Simulation summary

When a defect pair of a substitutional N impurity at the O site and a substitutional Al impurity at the Hf site in ordered Hf0.5Zr0.5O2 (#7) (polar orthorhombic phase, Hf and Zr in alternate (001) planes, charge +1, spin 1/2, on the O site with 2 Hf and 1 Zr at a mean 2.11 Å, about C1 symmetry, nucleus: O with 1 Al at 1.92 Å and 2 Zr at 2.05 to 2.14 Å, 2.66 Å from the atom with the most spin) is calculated with HSE06, the net p-electron spin within the atom's projector augmented-wave sphere is 0.014 electrons.
We ran HSE06 on a defect pair of an O vacancy and a substitutional Sc impurity at the Hf site in o-HfO2 (#29) (charge +2, spin 1/2, on the O site with 3 Hf at a mean 2.10 Å, about C1 symmetry, nucleus: O with 4 Hf at 2.14 to 2.21 Å, 2.69 Å from the atom with the most spin) (remark: the electron may be partly the host's own) and found that its net p-electron spin within the atom's projector augmented-wave sphere is 0.019 electrons.